Calculations on a free-standing (110) slab, 0.36 nm thick, of Al2Sc (Fd-3m) (3 atomic layers, Al-terminated on both sides, T = 300 K, transport along [1-10]) with DFT-r2SCAN (remark: not checked against measurements; magnetic here, unlike the bulk, perhaps spuriously) yield a G_ball/W of 2.82 G₀/nm, an area-specific ballistic conductance G_bal/A of 0.612 ×10¹⁵ S/m², a ratio of ballistic conductance per cross-sectional area to that of the bulk of 1.13, a conductivity normalised by its bulk value at the same constant τ of 1.24 and a percentage of ballistic conductance carried by majority-spin electrons of 52 %.

With PBEsol ΔSCF on r²SCAN geometries, we obtain for the H-Sc pair (H_i–Sc_Al) in wurtzite AlN (P63mc) (charge +1, atom: Al with 4 N at 1.85 to 1.96 Å, 2.0 Å from the defect) (remark: such values missed their lab check, which had only other elements) an Al 2p core-level shift (CLS) referenced to the ideal bulk crystal of 0.83 eV.

Calculations on the reaction O(surface) + 2 HF(g) → 2 F(surface) + H2O(g) on fluorinated monoclinic ZrO2(001), with 7.5 bridging F per nm², after replacing 2.8 O per nm² by 2 F each (1.07 nm² cell) with RPA@PBEsol//r²SCAN+rVV10 (remark: not checked against measurements; a rebuilt layer, which a real surface needn't reach) yield a coverage-averaged reaction energy, 0 → this coverage of -1.48 eV.

Calculations on the P21/c monoclinic phase of ZrO2 with Al dopants at 12.5% of cation sites and charge-neutralizing O vacancies at 3.12% of sites (Zr28Al4O62 SQS supercell, one configuration, matched to the polar phase's (001) plane at -2% biaxial strain, own lowest-energy orientation) with r²SCAN+rVV10 (remark: not checked against measurements) yield a shortest edge length of the pseudo-cubic unit cell of 4.926 angstrom, an intermediate axis length of the pseudocubic unit cell of 5.138 angstrom and a longest edge of the pseudocubic cell of 5.303 angstrom.

With DFT-r2SCAN, we obtain for a free-standing [110] nanowire (d = 1.18 nm) of Al3Os2 (I4/mmm) (35 atoms per unit cell, composition Al21Os14) a N_broken/N_bulk for bonds no longer than 3.2 Å in the ideal cut of 23 % and a share of atoms with fewer nearest neighbours than in the bulk (ideal cut) of 69 %.

Calculations on the gas-phase ion-pair formation e⁻ + Se(NH2)(NEt2) → Se(NH2)⁻ + NEt2⁺ (rearranged) + e⁻ with PBE0-D3(BJ)//ωB97X-D3(BJ) (remark: not checked against measurements) yield a thermochemical threshold Eth(0 K) of 5.74 eV.

Calculations on Cd-doped InAlP2 (P-4m2, 6.25% of In sites substituted, 6.8×10²⁰ cm⁻³) (chemically ordered alloy, periodic neutral impurities, r2SCAN lattice of the undoped host, spin-orbit coupling neglected) with TASK on r²SCAN geometries (remark: not checked against measurements) yield a VBM shift upon doping, with host-core alignment of 0.097 eV, an unfolded weight at the valence band edge Ev of 95 %, a Cd character at the top of the valence band of 3.3 %, an energy shift of the bottom of the conduction band on doping, with the cores of the host atoms lined up of 0.062 eV, an unfolded weight at the conduction band edge Ec of 99 % and a Cd-projected weight of the conduction-band edge of 1.3 %.

With HISS, we obtain for Al on Ga's site next to a vacancy of N in wurtzite GaN (P63mc) (net spin 0 μB at charge +3 and 1 μB at charge +2) (remark: one charge is never the lowest (negative U); the pair isn't bound at some charges) a ΔQ in the one-dimensional configuration coordinate diagram (+3/+2) of 3.79 amu^½ Å and a largest atomic displacement between the +3 and +2 charge states of 0.30 angstrom.

With DFT-PBEsol, we obtain for a Ni atom occupying a Ta lattice site (NiTa) in θ-NTa (remark: not checked against measurements) a defect relaxation volume of -2.5 Å^3, a slope of the defect formation energy versus biaxial strain in the (001) plane (tensile positive) of 17 meV/% and a strain derivative of the defect formation energy under uniaxial tension along [100] of 6 meV/%.

With r²SCAN molecular dynamics, we obtain for the recoil ejection of Br from the surface of surface formed when 13.5 Br atoms per nm² are added to clean Si(100) with p(2×2) dimer buckling (Br recoil perpendicular to and away from the surface, outermost site, 1 Br–Si surface bond, cell area 1.18 nm², 0 K) (remark: this method missed its lab check on differences between elements' cohesive energies; from the kinematics of one elastic head-on hit from behind, so not a sputtering threshold) a min. He ion impact energy for threshold recoil of 29.4 eV, a min. Ne ion impact energy for threshold recoil of 8.29 eV, a min. Ar ion impact energy for threshold recoil of 6.01 eV, a min. Kr ion impact energy for threshold recoil of 5.34 eV, a min. Xe ion impact energy for threshold recoil of 5.68 eV and an electron energy Ee required to produce the threshold recoil in a head-on elastic collision of 167 keV.

With r²SCAN with HSE06 band edges, we obtain for interstitial Ar in rhombohedral LaAlO3 (R-3c) (remark: the carriers may be the host's own; a lower state may be missing) a zero-phonon energy for hole capture at a centre of charge +1 of 2.74 eV, a relaxation energy for hole capture in charge state +1 of 2.24 eV and a classical barrier height Eb for nonradiative h⁺ capture at q = +1 of 0.03 eV.

With ωB97M-V/SMD//B3LYP-D4, we obtain for TS2 for cleavage of the Ga–P bond of the GaP model cluster Ga(OH)2(H2O)-PH2 by H3PO4 in water (no further explicit waters, etchant at 1 mol/L, a path on which the metal first binds the new group; at this point: 3 H transfers) a WBI of the Ga–P bond to the leaving group of 0.80, an IAO partial charge of the central Ga of 1.18 e and an IAO charge on the leaving P of 0.02 e.